Computed values

Q: What does DFT (PBEsol) give for the Ag impurity on the (0001) surface of ruthenium (Ru) (No. 194) (Ag adsorbed at a terrace hcp site, unreconstructed stepped (01-19) surface with the A step (close-packed, square microfacet), 10.5 Å mean terrace width, A/B steps alternating, 1 Ag every 8.1 Å along the step direction)?
A: The height above the unrelaxed terrace is 2.15 Å and the shortest Ag-Ru distance is 2.70 Å.

Task: estimate the DFT (PBEsol) result for the W impurity on the (111) surface of copper (Cu) (No. 225) (substitutional W on a first-layer Cu site at the terrace center, unreconstructed (557) with {100}-microfaceted (A) steps, terrace width 12.4 Å, W spacing 7.6 Å parallel to the step).
Answer: height above the unrelaxed terrace -0.04 Å and shortest W-Cu distance 2.52 Å

Task: estimate the DFT (PBEsol) result for the Si impurity on the (110) surface of molybdenum (Mo) (No. 229) (unreconstructed vicinal (5 4 -1) surface, steps along [1-11], terrace width 11.5 Å, one Si per 8.1 Å of step length, Si adatom at a terrace site).
Answer: height above the unrelaxed terrace 1.70 Å and shortest Si-Mo distance 2.42 Å

Task: estimate the DFT (PBEsol) result for the In impurity on the (111) surface of palladium (Pd) (No. 225) (In dopant occupying a surface Pd lattice site in the middle of the terrace, one dopant per 8.2 Å step length, non-reconstructed (332) vicinal slab, 12.7 Å terraces, close-packed B-step with a triangular microfacet).
Answer: height above the unrelaxed terrace 0.17 Å and shortest In-Pd distance 2.73 Å

Q: What does DFT (PBEsol) give for the O adatom on the (111) surface of rhodium (Rh) (No. 225) (hcp-hollow O, 3-fold coordinated by terrace Rh in the middle of a terrace 13.1 Å across, non-reconstructed (557) slab with close-packed A-type edges (square microfacets), 8.0 Å of step per O atom)?
A: The height above the unrelaxed terrace is 1.19 Å and the shortest O-Rh distance is 1.97 Å.

Task: estimate the DFT (PBEsol) result for the O adatom on the (111) surface of platinum (Pt) (No. 225) (vicinal (332) face without reconstruction, 12.8 Å terraces separated by close-packed B ledges (triangular microfacets), one O per 8.3 Å of ledge, occupying an hcp hollow at the centre of the terrace and bonding to 3 terrace Pt).
Answer: height above the unrelaxed terrace 1.30 Å and shortest O-Pt distance 2.03 Å